Computed values

When NbRuNiAl in I-4m2 is calculated with HSE06 hybrid DFT (remark: doubtful: it includes the strain energy of another functional's geometry), the ΔH$_{f}$ is -0.58 eV per atom.
When CoNi4 in I4/m is calculated with r2SCAN meta-GGA, the ΔH$_{f}$ is 0.00 eV per atom.
We ran r²SCAN+rVV10 on ordered BiSe$_{1.75}$S$_{0.25}$ in Cm (remark: doubtful: it includes the strain energy of another functional's geometry) and found that its ΔH$_{f}$ is -0.36 eV per atom.
When HfP2O6F2 in P-3m1 is calculated with SevenNet-l3i5+D3(BJ) (machine-learned potential), the ΔH$_{f}$ is -2.81 eV per atom.
When HfZrSn in P-62m is calculated with TM (remark: doubtful: it includes the strain energy of another functional's geometry), the ΔH$_{f}$ is -0.56 eV per atom.
We ran PET-OMAD-S (machine-learned potential) on ordered Rb$_{0.2}$Na$_{0.8}$I in C2/m and found that its ΔH$_{f}$ is -1.41 eV per atom.
We ran HSE06 hybrid DFT on Sc$_{2}$MnRh$_{3}$ in Cmmm (remark: doubtful: it includes the strain energy of another functional's geometry) and found that its ΔH$_{f}$ is -1.07 eV per atom.
We ran r²SCAN+D3(BJ)+SOC on CdZn$_{4}$S$_{2}$Te$_{3}$ in R3m (remark: doubtful: it includes the strain energy of another functional's geometry) and found that its ΔH$_{f}$ is -0.65 eV per atom.
We ran rSCAN on BaSr$_{2}$CaO$_{4}$ in P4/mmm and found that its ΔH$_{f}$ is -2.92 eV per atom.
We ran MACE-MPA-0 (machine-learned potential) on CaSnCd$_{2}$O$_{4}$ in Pmm2 and found that its ΔH$_{f}$ is -1.62 eV per atom.
We ran HSE06 hybrid DFT on Zr$_{5}$AgSn$_{3}$ in P6$_{3}$/mcm and found that its ΔH$_{f}$ is -0.57 eV per atom.
When Ba$_{2}$ScBiO$_{2}$Te$_{3}$ in Cm is calculated with SevenNet-0 (machine-learned potential), the ΔH$_{f}$ is -1.78 eV per atom.
When WAlO4 in I41/a is calculated with DFT (PBEsol), the ΔH$_{f}$ is -2.46 eV per atom.
When La$_{7}$LuSi$_{8}$O$_{28}$ in P1 is calculated with r2SCAN meta-GGA, the ΔH$_{f}$ is -3.42 eV per atom.
When CaZnO$_{2}$ in Pnma is calculated with DFT (PBEsol), the ΔH$_{f}$ is -2.25 eV per atom.
We ran vdW-DF-C09 on Ti$_{2}$ZrMoSe$_{3}$S$_{5}$ in Cm (remark: doubtful: it includes the strain energy of another functional's geometry) and found that its ΔH$_{f}$ is -1.33 eV per atom.
We ran r²SCAN+SOC on Y$_{5}$Pd$_{4}$Ga in P4/mmm (remark: doubtful: it includes the strain energy of another functional's geometry) and found that its ΔH$_{f}$ is -0.87 eV per atom.
When Mg6Ir2Ag in P-3m1 is calculated with optB86b-vdW (remark: doubtful: it includes the strain energy of another functional's geometry), the ΔH$_{f}$ is -0.27 eV per atom.
We ran MACE-MPA-0+D3(BJ) (machine-learned potential) on Hf$_{2}$PtS$_{3}$Se$_{3}$ in Cm and found that its ΔH$_{f}$ is -1.07 eV per atom.
When K$_{2}$Rh$_{2}$Se$_{3}$S in Cm is calculated with LAK (remark: doubtful: it includes the strain energy of another functional's geometry), the ΔH$_{f}$ is -0.88 eV per atom.
When Sc$_{4}$VFe$_{3}$O$_{12}$ in P-1 is calculated with GAM (remark: doubtful: it includes the strain energy of another functional's geometry), the ΔH$_{f}$ is -2.08 eV per atom.
When AsP in C2/m is calculated with mBEEF (remark: doubtful: it includes the strain energy of another functional's geometry), the ΔH$_{f}$ is 0.12 eV per atom.
We ran HSE06 hybrid DFT on NaLuSe$_{2}$ in R-3m and found that its ΔH$_{f}$ is -1.88 eV per atom.
We ran r2SCAN meta-GGA on ZrTa$_{3}$W$_{8}$ in P3m1 and found that its ΔH$_{f}$ is 0.04 eV per atom.